DFT results

compound	symmetry	lab value	functional	formation energy [eV/atom]
CuInW2O8	C2/c, no. 15	-	r2SCAN	-2.00
TaNi	R-3m, no. 166	-	r2SCAN	-0.26
HoPd5Al2	I4/mmm, no. 139	-	r2SCAN	-0.99
wurtsalt ZnZrN2	P3m1, no. 156	-	r2SCAN	-1.12
ZrTa3C4	Pm-3m, no. 221	-	r2SCAN	-0.77
CaWO4	I41/a	formation enthalpy = -1645.2 kJ/mol, or -2.8419 eV/atom (scheelite, 298.15 K)	r2SCAN	-2.88
TiMoAl6	P4/mmm, no. 123	-	r2SCAN	-0.40
SrNi4Sn2	I4/mcm, no. 140	-	PBEsol	-0.34
FeAlSi	I4mm, no. 107	-	r2SCAN	-0.23
Si2C2H3Cl5	P-1, no. 2	-	r2SCAN	-0.85
ZnAlAsSe	Pmn2_1, no. 31	-	r2SCAN	-0.74
Li3Au3Sn2	R3m, no. 160	-	r2SCAN	-0.45
Zr3AlC2 MAX phase	P63/mmc	-	r2SCAN	-0.85
CaNiN	P4_2/mmc, no. 131	-	r2SCAN	-0.76
Ti8ON3	Immm	-	r2SCAN	-1.58
PrCuAl3	I4mm, no. 107	-	r2SCAN	-0.51